First-principles data

HSE12 run on cubic GaInLa2(110) surface in Fm-3m, No. 225, 13.5 Å film (remark: doubtful: it includes the strain energy of another functional's geometry) finished: surface energy = 0.9 J/m2
vdW-DF-cx run on monoclinic W2Ta(001) surface in C2/m, No. 12, 18.2 Å film (remark: doubtful: it includes the strain energy of another functional's geometry) finished: surface energy = 4.0 J/m2
MS-B86bl run on U3Si in I4/mcm, (101) surface, 9.7 Å film (remark: doubtful: it includes the strain energy of another functional's geometry) finished: surface energy = 1.8 J/m2
LDA run on orthorhombic Al2GaRu3(010) surface in Cmmm, No. 65, 19.0 Å film (remark: doubtful: it includes the strain energy of another functional's geometry) finished: surface energy = 2.7 J/m2